According to r2SCAN meta-GGA, Ti2ZnGa3 (space group Cmmm) has a C_abs/V of a small sphere in water (400–700 nm) of 12 μm²/μm³ and a C_abs/V of a small sphere in water (700–1350 nm) of 5.6 μm²/μm³. According to r2SCAN meta-GGA, Ti3MoZn2 (space group Cmmm) has a C_abs/V of a small sphere in water (400–700 nm) of 11 μm²/μm³ and a C_abs/V of a small sphere in water (700–1350 nm) of 4.4 μm²/μm³. According to r2SCAN meta-GGA, BaSrRuO4 (space group #107) has a C_abs/V of a small sphere in water (400–700 nm) of 6.9 μm²/μm³ and a C_abs/V of a small sphere in water (700–1350 nm) of 12 μm²/μm³. At the r2SCAN meta-GGA level, MgZr6Zn23 (space group #225) shows a C_abs/V of a small sphere in water (400–700 nm) of 13 μm²/μm³ and a C_abs/V of a small sphere in water (700–1350 nm) of 5.1 μm²/μm³. At the r2SCAN+rVV10 level, CaSbAs (space group Cmcm) shows a C_abs/V of a small sphere in water (400–700 nm) of 22 μm²/μm³ and a C_abs/V of a small sphere in water (700–1350 nm) of 3.1 μm²/μm³. According to r2SCAN meta-GGA, Mg6Ir7Al16 (space group #225) has a C_abs/V of a small sphere in water (400–700 nm) of 21 μm²/μm³ and a C_abs/V of a small sphere in water (700–1350 nm) of 5.4 μm²/μm³. According to r2SCAN meta-GGA, Sr2PbGe2 (space group Cmmm) has a C_abs/V of a small sphere in water (400–700 nm) of 15 μm²/μm³ and a C_abs/V of a small sphere in water (700–1350 nm) of 11 μm²/μm³. At the r2SCAN meta-GGA level, YZrCu (space group #129) shows a C_abs/V of a small sphere in water (400–700 nm) of 17 μm²/μm³ and a C_abs/V of a small sphere in water (700–1350 nm) of 5.2 μm²/μm³. At the r2SCAN meta-GGA level, TaNb14Mo (space group P4/mmm) shows a C_abs/V of a small sphere in water (400–700 nm) of 12 μm²/μm³ and a C_abs/V of a small sphere in water (700–1350 nm) of 4.7 μm²/μm³. At the r2SCAN meta-GGA level, La2Rh4ZnSi3 (space group #115) shows a C_abs/V of a small sphere in water (400–700 nm) of 18 μm²/μm³ and a C_abs/V of a small sphere in water (700–1350 nm) of 5.7 μm²/μm³. According to r2SCAN meta-GGA, Zr5Rh6In (space group #71) has a C_abs/V of a small sphere in water (400–700 nm) of 13 μm²/μm³ and a C_abs/V of a small sphere in water (700–1350 nm) of 6.3 μm²/μm³. According to r2SCAN meta-GGA, MgZr2In3 (space group #65) has a C_abs/V of a small sphere in water (400–700 nm) of 12 μm²/μm³ and a C_abs/V of a small sphere in water (700–1350 nm) of 5.6 μm²/μm³.